Computed values

As₃In₅Se₃ (Pmm2, orthorhombic) by HSE06+SOC → undoped Seebeck coefficient with scattering by density of states (600 K) -684 μV/K, undoped Seebeck coefficient with scattering by density of states (900 K) -444 μV/K
LaO₆ScTe (P3̄1c, trigonal) by r²SCAN → electron Frohlich coupling 3.13, electron polaron binding 195 meV, electron polaron mass 1.8 m_e, hole Frohlich coupling 5.52, mean longitudinal polar phonon 60 meV
NiTi₂O₅ (nickel titanium oxide) (C2/c, monoclinic) by r²SCAN+U and HSE06 → highest polar longitudinal frequency 891 cm-1
IMoS (F4̄3m, cubic) by r²SCAN → isochoric specific heat at 298 K 0.262 J/(g K)